DFT results

1. LaZrPd₂Sb₂ in P-3m1, no. 164: DFT-HSE06 (remark: without LO-TO splitting) ω_max(Γ) 177 1/cm
2. AgIn₃Sb₂Te₂ in P-4m2, no. 115, +3% biaxial strain in (001), no Poisson relaxation: GAM (remark: without LO-TO splitting) ω_max(Γ) 149 1/cm